[rVV10] SiGe (010) surface (space group #25), H-passivated thin film, t = 5.9 Å (remark: doubtful: it includes the strain energy of another functional's geometry): E_surf with the bulk solid and H2 molecules as reference states = 0.363 J/m²
[MACE-MPA-0 (machine-learned potential)] zinc blende SnGe (110) surface, H-passivated thin film, t = 4.4 Å: E_surf with the bulk solid and H2 molecules as reference states = 0.350 J/m²
[PBE+D3(BJ)] germanium (001) surface, H-passivated thin film, t = 4.3 Å (remark: doubtful: it includes the strain energy of another functional's geometry): E_surf with the bulk solid and H2 molecules as reference states = 0.755 J/m²
[GGA-PBE] 2H-silicon carbide (10-10) surface, H-passivated thin film, t = 13.4 Å: E_surf with the bulk solid and H2 molecules as reference states = -0.060 J/m²
[GGA-PBEsol] diamond cubic Si (space group Fd-3m), (111) surface, 15.7 Å film, hydrogen-capped: E_surf with the bulk solid and H2 molecules as reference states = 0.148 J/m²
[PET-MAD-S 1.6 (machine-learned potential)] SiSn (11-20) surface (space group #156), H-passivated thin film, t = 8.5 Å: E_surf with the bulk solid and H2 molecules as reference states = 0.397 J/m²
[r²SCAN] SnSi3 (space group Pmn21), (100) surface, 6.0 Å film, hydrogen-capped: E_surf with the bulk solid and H2 molecules as reference states = 0.176 J/m²